Simulation summary

[LDA (VWN)] Sc2Ge2Te5 in P-3m1, +3% uniaxial strain along [1-100]: calculated min. direct gap = 0.617 eV
[r2SCAN] chalcopyrite silver indium telluride: melting point = 919.9 K; vs lab value: melting point 680 °C, or 953 K (chalcopyrite)
[r2SCAN+D3(BJ)-ATM] InAl2P2As in P3m1: average volume per atom = 22.7 Å³ per atom
[PBEsol] CuNaS in P4/nmm, +3% biaxial strain in the (001) plane, other dimensions held: mean NN distance = 2.599 Å, smallest first-neighbour distance of sulfur = 2.429 Å, distance from S to its farthest first-shell neighbor = 2.429 Å
[PBEsol] ZrMgN2 in Ima2 (remark: doubtful): directional harmonic mean hole mass ⟨1/m_h*⟩⁻¹ = 1.125 mₑ
[SevenNet-0 (machine-learned potential)] MoNb in Pm-3m: K_0 = 225 GPa
[PBE] NiCoGeSi in Pmn21, -3.6% biaxial strain in the (001) plane: average DOS within approximately ±0.2 eV of the Fermi level = 0.408 states/eV per atom, strain-induced change in total energy = 30.05 meV atom⁻¹, average in-plane stress (σ_xx + σ_yy)/2 (tensile > 0) = -10.73 GPa
[PBE] Fe2ZrHfSi2 in P-62m: formation energy = -0.71 eV/atom